Vanadium incorporated on the Sn sublattice in rutile SnO2 (charge 0, spin 1/2, about D2h symmetry) was studied in HSE06 hybrid DFT, where its total oxygen spin population equals -0.03 electrons, its total tin spin population equals 0.03 electrons and its total vanadium spin population equals 1.01 electrons.
Within HSE06 hybrid DFT, Tc incorporated on the Zr sublattice (Tc(Zr)) in monoclinic ZrO2 (charge -1, spin 1, about C1 symmetry) is found to have a total oxygen spin population of 0.27 electrons, a total technetium spin population of 1.70 electrons and a total zirconium spin population of 0.02 electrons.